Simulation summary

r2SCAN+U run on iron tetrafluoride (space group Fdd2, No. 43), metal: Li, start: crystal finished: capacity for Li of the first step of reduction = 68 mAh/g